DFT results

With one-shot HSE06 on r2SCAN+rVV10 orbitals and geometries, we obtain for a freestanding ZrO$_2$ membrane with (101) faces and 6 cation layers, derived from the tetragonal P42/nmc polymorph (indexed on a 3.6 × 3.6 × 5.2 Å cell, bare, doped with 1 Ge for Zr per 45 Å² cell, dopants in the outermost cation layer) (remark: not checked against measurements) an E$_{sol}$ (from rutile GeO$_2$, releasing m-ZrO$_2$) of 0.237 eV per Ge.

With PBEsol on r2SCAN+rVV10 geometries, we obtain for a free-standing (001) film of 6 cation layers cut from polar orthorhombic (Pca21) Hf0.5Zr0.5O2 (polar axis c, Hf and Zr in alternate planes, 1×2 cell, with 2 × (OH⁻ added on the positive face and H⁺ added on the negative face), doped with 1 Ge for Hf per 53 Å² cell, dopants in the outermost cation layer at the polarization's negative face) (remark: not checked against measurements; includes a lasting rearrangement of the host) an E$_{sol}$ (from rutile GeO$_2$, releasing m-HfO$_2$) of -0.661 eV per Ge.